We ran r2SCAN+rVV10 on the band of the O-H stretch of weakly hydrogen-bonded OH bonded to Si (the higher in wavenumber of 2 such; 2 modes per cell) at the reacting site before the step O-HfCl3* + O → O-HfOCl2* + Cl (earlier: HfCl4 binds at O-H and loses Cl as HCl) on hydroxylated α-cristobalite SiO₂(101) (single silanols, 4.9 OH/nm²) (1.6 nm² per periodic cell) and found that its average length of the bonds undergoing the stretching vibration is 0.963 Å, its interatomic force constant along the bond axis, from the Cartesian Hessian is 49.1 eV/Å² and its H-bond distance from H to the acceptor Cl or O is 2.54 Å.